{"compound": "MnFe3Co3(11-20) surface", "space_group": "R3m", "system": "3.7 Å film", "method": "r2SCAN meta-GGA", "computed band gap [eV]": 0.00}
{"compound": "Au3Al2", "space_group": "R-3m", "method": "OFR2", "computed band gap [eV]": 0.00}
{"compound": "Ni8Al", "space_group": "I4/mmm", "method": "DFT-LDA", "computed band gap [eV]": 0.00}
{"compound": "ordered KRhSe0.5S1.5", "space_group": "Cm", "method": "rVV10", "computed band gap [eV]": 0.94}
{"compound": "TlIO4", "space_group": "I41/a", "method": "HISS", "computed band gap [eV]": 4.31}
{"compound": "Ba2Sr2IrS6", "space_group": "R32", "method": "AM05", "computed band gap [eV]": 0.00}
{"compound": "Nb5WMn4(110) surface", "space_group": "P4/mmm", "system": "4.3 Å film", "method": "HSE06 hybrid DFT", "computed band gap [eV]": 0.00}
{"compound": "BaV2F6", "space_group": "P-31m", "method": "HSE06 hybrid DFT", "remark": "not the ground state", "computed band gap [eV]": 3.06}
{"compound": "NbWSi2C4(11-20) surface", "space_group": "P3m1", "system": "7.8 Å film", "method": "HISS", "computed band gap [eV]": 0.00}
{"compound": "YbLuO2Cl2", "space_group": "P2/m", "method": "B3LYP", "remark": "4f levels left out", "computed band gap [eV]": 6.39}
{"compound": "D03 Ta3W(110) surface", "system": "9.2 Å film", "method": "optB88-vdW", "computed band gap [eV]": 0.00}
{"compound": "Ti4MnRh3(110) surface", "space_group": "P4/mmm", "system": "4.2 Å film", "method": "HSE06 hybrid DFT", "computed band gap [eV]": 0.00}
{"compound": "NaCl-type GaN(110) surface", "system": "10.5 Å film", "method": "EV93", "computed band gap [eV]": 0.00, "expt.": "bulk GaN (2H, P63mc): band gap 3.39 eV (direct)"}
{"compound": "NiNbGe2(100) surface", "space_group": "P4/nmm", "system": "11.0 Å film", "method": "HSE12s", "computed band gap [eV]": 0.00}
{"compound": "Ti3Sb", "space_group": "Pm-3m", "system": "(111) surface, 4.7 Å film", "method": "rMS-RPBEl", "computed band gap [eV]": 0.00, "expt.": "bulk Ti3Sb (phase not stated): band gap 0 eV (a metal, no gap)"}
{"compound": "Na3Sr3Sb2Bi", "system": "(10-10) thin film, about 14 Å thick (on the ordered crystal's own axes), with Eu for the outermost Sr", "method": "r2SCAN meta-GGA", "computed band gap [eV]": 0.31}
{"compound": "YHOSe", "space_group": "P21/m", "system": "(010) surface, 9.9 Å film", "method": "HSE06 hybrid DFT", "computed band gap [eV]": 3.48}
{"compound": "Hf3Rh2CuGaAl2(010) surface", "space_group": "Amm2", "system": "18.5 Å film", "method": "HISS", "computed band gap [eV]": 0.00}
{"compound": "Mg5S3Se2", "space_group": "Immm", "method": "TASK", "computed band gap [eV]": 4.09}
{"compound": "Hf2Ta3Si4", "space_group": "P21/c", "method": "v2-sregTM", "computed band gap [eV]": 0.00}
{"compound": "Ag2IrCu21", "space_group": "P2/m", "method": "HSE06 hybrid DFT", "computed band gap [eV]": 0.00}
{"compound": "TaRh6Pt5(010) surface", "space_group": "Cmmm", "system": "17.4 Å film", "method": "DFT-LDA", "computed band gap [eV]": 0.00}
{"compound": "BeCu2SnS4", "space_group": "C2", "method": "MS2", "computed band gap [eV]": 0.80}
{"compound": "WCr4", "space_group": "I4/m", "method": "r²SCAN-L", "computed band gap [eV]": 0.00}
{"compound": "NbRh3", "space_group": "Pm-3m", "system": "(111) surface, 6.7 Å film", "method": "r2SCAN meta-GGA", "computed band gap [eV]": 0.00}
{"compound": "CoAg7", "space_group": "Fmmm", "method": "DFT (PBEsol)", "computed band gap [eV]": 0.00}
{"compound": "MoSi2(001) surface", "space_group": "Pnma", "system": "4.2 Å film", "method": "BLYP", "computed band gap [eV]": 0.00}
{"compound": "CaCu2Al", "system": "(11-20) thin film, about 10 Å thick", "method": "HSE06 hybrid DFT", "computed band gap [eV]": 0.00}
{"compound": "CaHSBr", "space_group": "P63mc", "method": "r²SCAN+SOC", "computed band gap [eV]": 4.70}
{"compound": "TiPd", "system": "(010) thin film, about 11 Å thick (on the ordered crystal's own axes), with Au for the outermost Pd", "method": "DFT (PBEsol)", "computed band gap [eV]": 0.00}
{"compound": "ZrCu2In", "system": "(110) thin film, about 9 Å thick, with Ag for the outermost Cu", "method": "HISS", "computed band gap [eV]": 0.00}
{"compound": "CoCu5Al4(010) surface", "space_group": "C2/m", "system": "5.9 Å film", "method": "r2SCAN meta-GGA", "computed band gap [eV]": 0.00}